Calculated properties

At the r2SCAN+rVV10 level, Ga1 Mo1 Nb1 O7 [Cm] (no spin) shows an E_f of -2.32 eV/atom.
According to r2SCAN+U+rVV10, wurtzite-derived β-CuGaO2 has an E_f of -1.47 eV/atom.
At the r2SCAN+rVV10 level, YPtTiTe5 [Cmc21] shows an E_f of -0.84 eV/atom.
According to r2SCAN+rVV10, Hf1 O4 Sn1 [Pca21] has an E_f of -2.88 eV/atom.
According to r2SCAN+rVV10, Mg5 P2 Te2 [P-3m1] has an E_f of -0.77 eV/atom.
At the r2SCAN+rVV10 level, As1 C3 Sb5 [R-3m] shows an E_f of 0.05 eV/atom.
At the r2SCAN level, SrIn2ZrN4 [R3m] shows an E_f of -0.79 eV/atom.
At the r2SCAN+U level, Cu2 Mn1 O6 Ti1 [P1] shows an E_f of -1.77 eV/atom.
At the r2SCAN level, Au5 Bi4 Cs5 Hg1 [P2/m] shows an E_f of -0.41 eV/atom.
At the r2SCAN+U level, Ba1 Cu1 F6 Fe1 [P21/c] shows an E_f of -2.85 eV/atom.
At the r2SCAN level, Al2 Ge1 Mg1 O6 [R-3] shows an E_f of -2.75 eV/atom.
At the r2SCAN+rVV10 level, Cd1 Ga1 Nb3 Ti3 [R3] shows an E_f of -0.12 eV/atom.